low-density a-InGaZnO₄ model with ρ = 5.24 g·cm⁻³, O atom (bonded to 1 Ga and 2 Zn; to 2 Ga and 1 Zn without the defect; 3.58 Å from the defect) at an O vacancy holding one H (charge -1; as H on metal; the missing O was bonded to 2 Ga and 1 Zn; nearest metals Ga at 1.7 Å, Ga at 1.8 Å, Zn at 3.1 Å, Zn at 3.3 Å and In at 3.4 Å) | r2SCAN meta-GGA (remark: such values missed their lab check; a learned potential made the glass; metals trap two of the electrons, and in HSE06 such forms are almost never as stable as charge +1) | C_Q(¹⁷O) 4.90 MHz | EFG asymmetry parameter η 0.60